Computed values

| compound | symmetry | system | experiment | theory | calculated minimum vertical band gap [eV] |
|---|---|---|---|---|---|
| SrAlInSnO₆ | R3, #146 | -2% biaxial strain in the (11-20) plane | - | r2SCAN meta-GGA | 3.653 |
| 15R-ZnS | - | - | ZnS (β, zincblende, F-43m): band gap 3.84 eV | r2SCANh | 3.451 |